Simulation summary

Calculations on W on Al's site in Ga7AlAs8 (space group F-43m) (an ordered alloy, in the growth that favours it most, with chemical potentials relative to the elements of 0 eV for W and -1.09 eV for Al) with r²SCAN with HSE06 band edges (remark: the defect may not keep this charge in a larger cell; not checked against measurements) yield a defect formation energy ΔHD,q (q = -2, EF = EV) of 6.20 eV.
Calculations on interstitial P in h-BN (space group P63/mmc) (in the growth that favours it most, with chemical potentials relative to the elements of 0 eV for P) with r²SCAN+rVV10 with HSE06 band edges (remark: a lower state may be missing; an unsure finite-size correction; not checked against measurements) yield a defect formation energy ΔHD,q (q = -3, EF = EV) of 17.50 eV.
Calculations on In incorporated on the Zr sublattice in tetragonal zirconium oxide (growth conditions chosen to minimise the dopant's formation energy, chemical potentials of -2.98 eV (In) and -8.96 eV (Zr) referenced to the elements) with r²SCAN with HSE06 band edges (remark: not checked against measurements) yield a defect formation energy ΔHD,q (q = +1, EF = EV) of 0.30 eV.
Calculations on interstitial Pd in B4C (space group Cm) (in the growth that favours it most, with chemical potentials relative to the elements of -0.34 eV for Pd) with r²SCAN with HSE06 band edges (remark: a lower state may be missing; an unsure finite-size correction; not checked against measurements) yield a defect formation energy ΔHD,q (q = +2, EF = EV) of 4.89 eV and a defect formation energy ΔHD,q (q = -4, EF = EV) of 20.93 eV.
With r²SCAN with HSE06 band edges, we obtain for Be on Mg's site in MgZn7Se8 (space group F-43m) (an ordered alloy, in the growth that favours it most, with chemical potentials relative to the elements of -0.17 eV for Be and -1.24 eV for Mg) (remark: not checked against measurements) a defect formation energy ΔHD,q (q = +2, EF = EV) of 0.70 eV, a defect formation energy ΔHD,q (q = 0, EF = EV) of -0.02 eV and a defect formation energy with EF halfway between the VBM and CBM of -0.02 eV.
With r²SCAN with HSE06 band edges, we obtain for Ti incorporated on the Cu sublattice in cuprite (dicopper oxide) (growth conditions chosen to minimise the dopant's formation energy, chemical potentials of -6.86 eV (Ti) and 0 eV (Cu) referenced to the elements) (remark: not checked against measurements) a defect formation energy ΔHD,q (q = 0, EF = EV) of 5.73 eV.
Calculations on Fe incorporated on the Al sublattice in InAl3As4 (space group P-43m) (ordered alloy, at the chemical-potential limit that minimizes the defect formation energy, μ_Fe = -0.04 eV and μ_Al = -1.07 eV referenced to the elements) with r²SCAN with HSE06 band edges (remark: the defect may not keep this charge in a larger cell; not checked against measurements) yield a defect formation energy ΔHD,q (q = +2, EF = EV) of 1.53 eV.
Calculations on Si incorporated on the O sublattice in ZnO (zinc monoxide) (growth conditions chosen to minimise the dopant's formation energy, chemical potentials of -2.73 eV (Si) and -3.28 eV (O) referenced to the elements) with r²SCAN with HSE06 band edges + a hydrogenic model with r²SCAN's band mass (remark: not checked against measurements) yield a defect formation energy ΔHD,q (q = +1, EF = EV) of 3.03 eV.
With r²SCAN with HSE06 band edges, we obtain for the Fe interstitial in InAlP2 (space group P-4m2) (under the most favourable growth conditions for the dopant, Δμ_Fe = -0.14 eV relative to the elemental phase) (remark: a lower state may be missing; an unsure finite-size correction; not checked against measurements) a defect formation energy ΔHD,q (q = +3, EF = EV) of 0.34 eV.
With hybrid DFT (HSE06), we obtain for Ru incorporated on the La sublattice in rhombohedral perovskite lanthanum aluminum oxide (μi = μi(pure element) for every species) (remark: a hybrid suits this metal reservoir poorly; not checked against measurements) a defect formation energy ΔHD,q (q = -2, EF = EV) of 15.96 eV and a defect formation energy ΔHD,q (q = -3, EF = EV) of 21.10 eV.
Calculations on Be incorporated on the Mo sublattice in rhombohedral molybdenum(IV) sulfide (growth conditions chosen to minimise the dopant's formation energy, chemical potentials of -2.47 eV (Be) and -2.97 eV (Mo) referenced to the elements) with r²SCAN+rVV10 with HSE06 band edges (remark: not checked against measurements) yield a defect formation energy ΔHD,q (q = +2, EF = EV) of 4.82 eV, a defect formation energy ΔHD,q (q = +1, EF = EV) of 4.33 eV and a defect formation energy ΔHD,q (q = 0, EF = EV) of 4.32 eV.
Calculations on Y on Pb's site in rock-salt PbSe (space group Fm-3m) (in the growth that favours it most, with chemical potentials relative to the elements of -3.49 eV for Y and 0 eV for Pb) with r²SCAN+rVV10 with HSE06 band edges (remark: not checked against measurements) yield a defect formation energy ΔHD,q (q = +1, EF = EV) of -0.66 eV and a defect formation energy with EF halfway between the VBM and CBM of -0.30 eV.
With r²SCAN+rVV10 with HSE06 band edges, we obtain for Rh incorporated on the Bi sublattice in rhombohedral bismuth triselenide (growth conditions chosen to minimise the dopant's formation energy, chemical potentials of -0.63 eV (Rh) and -0.39 eV (Bi) referenced to the elements) (remark: the defect may not keep this charge in a larger cell; not checked against measurements) a defect formation energy ΔHD,q (q = +4, EF = EV) of 1.95 eV, a defect formation energy ΔHD,q (q = +3, EF = EV) of 1.67 eV and a defect formation energy ΔHD,q (q = +1, EF = EV) of 1.26 eV.
With r²SCAN+rVV10 with HSE06 band edges, we obtain for B incorporated on the Te sublattice in Mg3CdTe4 (space group P-43m) (ordered alloy, at the chemical-potential limit that minimizes the defect formation energy, μ_B = -0.04 eV and μ_Te = -1.03 eV referenced to the elements) (remark: not checked against measurements) a defect formation energy ΔHD,q (q = +3, EF = EV) of 3.14 eV, a defect formation energy ΔHD,q (q = +2, EF = EV) of 3.65 eV, a defect formation energy ΔHD,q (q = +1, EF = EV) of 4.39 eV, a defect formation energy ΔHD,q (q = 0, EF = EV) of 4.99 eV, a defect formation energy ΔHD,q (q = -1, EF = EV) of 6.32 eV and a defect formation energy ΔHD,q (q = -2, EF = EV) of 8.65 eV.
With r²SCAN with HSE06 band edges, we obtain for Ir incorporated on the Sc sublattice in bixbyite scandium(III) oxide (at the 8a Wyckoff position, CN = 6 (O), d_avg = 2.12 Å, growth conditions most favourable for incorporation, Δμ(Ir) = 0 eV, Δμ(Sc) = -7.52 eV, zero = pure element) (remark: not checked against measurements) a defect formation energy ΔHD,q (q = +3, EF = EV) of -4.06 eV, a defect formation energy ΔHD,q (q = +2, EF = EV) of -3.17 eV, a defect formation energy ΔHD,q (q = +1, EF = EV) of -1.49 eV, a defect formation energy ΔHD,q (q = 0, EF = EV) of 0.88 eV, a defect formation energy ΔHD,q (q = -1, EF = EV) of 5.62 eV and a defect formation energy ΔHD,q (q = -2, EF = EV) of 10.35 eV.
With r²SCAN with HSE06 band edges + a polaron self-interaction correction, we obtain for Nb incorporated on the Ba sublattice in tetragonal barium titanium oxide (space group P4mm) (growth conditions chosen to minimise the dopant's formation energy, chemical potentials of -0.14 eV (Nb) and -2.29 eV (Ba) referenced to the elements) (remark: the perfect host is probably unstable at 0 K; not checked against measurements) a defect formation energy ΔHD,q (q = +2, EF = EV) of -4.15 eV.
Calculations on the P interstitial in magnesium aluminium oxide spinel (space group Fd-3m) (under the most favourable growth conditions for the dopant, Δμ_P = 0 eV relative to the elemental phase) with r²SCAN with HSE06 band edges (remark: a lower state may be missing; an unsure finite-size correction; not checked against measurements) yield a defect formation energy ΔHD,q (q = +3, EF = EV) of -3.67 eV.
Calculations on Cl incorporated on the P sublattice in Ga3AlP4 (space group P-43m) (ordered alloy, at the chemical-potential limit that minimizes the defect formation energy, μ_Cl = -2.23 eV and μ_P = -1.05 eV referenced to the elements) with r²SCAN with HSE06 band edges (remark: not checked against measurements) yield a defect formation energy ΔHD,q (q = +2, EF = EV) of -0.04 eV and a defect formation energy ΔHD,q (q = 0, EF = EV) of 3.20 eV.
Calculations on Au incorporated on the Al sublattice in ScAl7N8 (space group Cm) (ordered alloy, substitution at a 2a site surrounded by 4 nitrogen atoms on average 1.91 Å away, grown to best favour this substitution, with gold and aluminum chemical potentials of 0 and -2.23 eV referenced to the pure elements) with r²SCAN with HSE06 band edges (remark: the host itself is unstable; the chemical potentials are unsure; not checked against measurements) yield a defect formation energy ΔHD,q (q = +2, EF = EV) of 3.83 eV, a defect formation energy ΔHD,q (q = +1, EF = EV) of 4.35 eV, a defect formation energy ΔHD,q (q = 0, EF = EV) of 5.75 eV, a defect formation energy ΔHD,q (q = -1, EF = EV) of 7.85 eV, a defect formation energy ΔHD,q (q = -2, EF = EV) of 10.52 eV and a defect formation energy ΔHD,q (q = -3, EF = EV) of 16.50 eV.
Calculations on K incorporated on the Dy sublattice in C-type dysprosium(III) oxide (at the 8a Wyckoff position, CN = 6 (O), d_avg = 2.28 Å, growth conditions most favourable for incorporation, Δμ(K) = -1.84 eV, Δμ(Dy) = -7.83 eV, zero = pure element) with r²SCAN with HSE06 band edges + a polaron self-interaction correction (remark: the guest's 4f shell is frozen; not checked against measurements) yield a defect formation energy ΔHD,q (q = -1, EF = EV) of 4.83 eV.
With r²SCAN+rVV10 with HSE06 band edges, we obtain for Pt incorporated on the As sublattice in monoclinic arsenic(III) telluride (4i Wyckoff site, 6 Te neighbours, mean distance 2.87 Å, most favourable growth conditions, Δμ_Pt = -1.77 eV and Δμ_As = -0.02 eV relative to the elemental phases) (remark: not checked against measurements) a defect formation energy ΔHD,q (q = +1, EF = EV) of 0.52 eV and a defect formation energy with EF halfway between the VBM and CBM of 0.90 eV.
With r²SCAN with HSE06 band edges, we obtain for the Cr interstitial in InAl3P4 (space group P-43m) (ordered alloy, under the most favorable growth conditions for the defect, Δμ_Cr = -0.4 eV relative to the elemental phase) (remark: a lower state may be missing; not checked against measurements) a defect formation energy ΔHD,q (q = +2, EF = EV) of 0.23 eV, a defect formation energy ΔHD,q (q = +1, EF = EV) of 0.57 eV, a defect formation energy ΔHD,q (q = 0, EF = EV) of 2.92 eV and a defect formation energy with EF halfway between the VBM and CBM of 1.78 eV.
Calculations on Ni incorporated on the Zn sublattice in MgZn3Se4 (space group P-43m) (ordered alloy, at the chemical-potential limit that minimizes the defect formation energy, μ_Ni = -0.33 eV and μ_Zn = -1.31 eV referenced to the elements) with r²SCAN with HSE06 band edges (remark: not checked against measurements) yield a defect formation energy ΔHD,q (q = +1, EF = EV) of 0.14 eV, a defect formation energy ΔHD,q (q = 0, EF = EV) of 0.54 eV, a defect formation energy ΔHD,q (q = -1, EF = EV) of 2.58 eV, a defect formation energy ΔHD,q (q = -2, EF = EV) of 6.07 eV and a defect formation energy with EF halfway between the VBM and CBM of 0.54 eV.
With r²SCAN with HSE06 band edges, we obtain for Ru incorporated on the Si sublattice in zircon-type ZrSiO4 (growth conditions chosen to minimise the dopant's formation energy, chemical potentials of -1.39 eV (Ru) and -7.11 eV (Si) referenced to the elements) (remark: an unsure finite-size correction; not checked against measurements) a defect formation energy ΔHD,q (q = +4, EF = EV) of -1.41 eV and a defect formation energy ΔHD,q (q = -4, EF = EV) of 23.25 eV.